First-principles data

the gas-phase protolysis Co(Me-amd)2 + HI → Co(Me-amd)I + HMe-amd (HMe-amd: N,N'-dimethylacetamidine, Me-amd: N,N'-dimethylacetamidinate) was studied in PW6B95-D3(BJ)//ωB97X-D3(BJ) (remark: the same calculation in ωB97M-V missed its lab check on transition metals' reaction enthalpies), where its reaction enthalpy ΔHr (298 K) equals -56.3 kJ mol⁻¹. Within ωB97M-V//ωB97X-D3(BJ), the homogeneous gas reaction in which IrH3F3 and BH3 swap ligands to yield IrH4F2 and BH2F (remark: not checked against measurements; a species has a lower, rearranged form; strong spin-orbit coupling is left out; a species is a high-lying quartet, not what would really form) is found to have a reaction enthalpy ΔHr (298 K) of -163.2 kJ mol⁻¹, a Gibbs free energy of reaction at 100 °C and 1 bar of -171.4 kJ mol⁻¹, a Gibbs free energy of reaction at 200 °C and 1 bar of -173.4 kJ mol⁻¹, a Gibbs free energy of reaction at 300 °C and 1 bar of -175.5 kJ mol⁻¹ and a Gibbs free energy of reaction at 400 °C and 1 bar of -177.5 kJ mol⁻¹. Within PBE0-D3(BJ)//ωB97X-D3(BJ), the gas-phase reaction SiCl4 + CH3SH → SiCl3SCH3 + HCl is found to have a reaction enthalpy ΔHr (298 K) of 19.9 kJ mol⁻¹. the gas-phase reaction MoOF4 + Si(OCH3)(OSiH3)3 → Mo(OSi(OSiH3)3)(CH3O)F4 (second reactant: a molecular model of a methoxy group; surface modeled: silica) was studied in r²SCAN-D4//ωB97X-D3(BJ) (ωB97X-V for some structures) (remark: not checked against measurements), where its reaction enthalpy ΔHr (298 K) equals -45.9 kJ mol⁻¹.